Computed values

lithium platinum iridium telluride Li2PtIrTe4 in P-3m1, #164 | r2SCAN meta-GGA | volumetric mass density: 8.32 g/cc | energy relative to the most stable decomposition products: 120 meV atom⁻¹ | E_coh: 3.69 eV/atom | density of states at the Fermi level: 0.49 per eV per atom
V2NiB2H in P4/mbm | r2SCAN meta-GGA | volumetric mass density: 6.34 g/cc | energy relative to the most stable decomposition products: 69 meV atom⁻¹ | E_coh: 5.33 eV/atom | density of states at the Fermi level: 0.43 per eV per atom
copper palladium oxide CuPdO2 in I4122, #98 | r2SCAN meta-GGA | volumetric mass density: 7.24 g/cc | energy relative to the most stable decomposition products: 5 meV atom⁻¹ | E_coh: 4.13 eV/atom
potassium copper sulfide KCuS in Pnma, #62 | DFT (PBE) | volumetric mass density: 2.35 g/cc | energy relative to the most stable decomposition products: 11 meV atom⁻¹ | E_coh: 3.25 eV/atom
InOBr in Pmmn, #59 | r²SCAN+rVV10 | volumetric mass density: 5.49 g/cc | energy relative to the most stable decomposition products: -2 meV atom⁻¹ | E_coh: 3.84 eV/atom
intermetallic Co2Ni3Zn5 in P4/mmm, #123 | r2SCAN meta-GGA | volumetric mass density: 8.74 g/cc | energy relative to the most stable decomposition products: 35 meV atom⁻¹
PbSO3 in Pnma, #62 | r²SCAN+rVV10 | volumetric mass density: 6.57 g/cc | energy relative to the most stable decomposition products: 98 meV atom⁻¹ | E_coh: 4.39 eV/atom; vs expt.: density 6.468 g/cm³
titanium iridium phosphide TiIrP in P-62m, #189 | r2SCAN meta-GGA | volumetric mass density: 10.78 g/cc | energy relative to the most stable decomposition products: 58 meV atom⁻¹ | E_coh: 6.14 eV/atom | density of states at the Fermi level: 0.72 per eV per atom
PaPt3 in P63/mmc | r2SCAN meta-GGA | volumetric mass density: 18.84 g/cc | E_coh: 6.95 eV/atom | density of states at the Fermi level: 0.43 per eV per atom
sodium lithium tungsten chloride NaLiWCl6 in Pmmm, #47 | r²SCAN+rVV10 | volumetric mass density: 3.01 g/cc | energy relative to the most stable decomposition products: 224 meV atom⁻¹ | E_coh: 3.46 eV/atom
yttrium chromium oxide Y3CrO6 in R3, #146 | r²SCAN+U | volumetric mass density: 5.26 g/cc | energy relative to the most stable decomposition products: 116 meV atom⁻¹
LaRh2Te2 in I4/mmm | r2SCAN meta-GGA | volumetric mass density: 8.72 g/cc | E_coh: 4.65 eV/atom | density of states at the Fermi level: 0.45 per eV per atom